Computed values

| formula | system | theory | remark | surface energy (mean of both faces, relative to the equally strained crystal and free H2O at 0 K) [J/m²] | energy relative to the bulk monoclinic (P21/c) phase without strain and free H2O at 0 K [meV per cation] | energy of the equally strained crystal that it was cut from relative to the bulk monoclinic (P21/c) phase without strain [meV per cation] |
|---|---|---|---|---|---|---|
| a free-standing (011) film of 8 cation layers cut from polar orthorhombic (Pca21) HfO2 | polar axis c, at -1.5% biaxial strain, with 1 × (OH⁻ added on the positive face and H⁺ added on the negative face) per 36 Å² cell | r2SCAN+rVV10 | not checked against measurements | 1.46 | 474.5 | 64.5 |